DFT results

formula; case; functional; remark; shortest Co-Co distance in the cluster [Å]; nearest-neighbour distance to surface O [Å]; cluster charge by Bader (QTAIM) partitioning [e]; net Hirshfeld spin moment of the cluster [Bohr magnetons]; cluster adhesion energy referenced to the unrelaxed gas-phase cluster in its supported shape (positive means bound) [eV]
a 2-atom Co cluster on bare IrO2(110); lowest heaped or upright form; r2SCAN+rVV10; the thin slab distorts; 2.17; 1.88; 1.01; 5.3; 3.86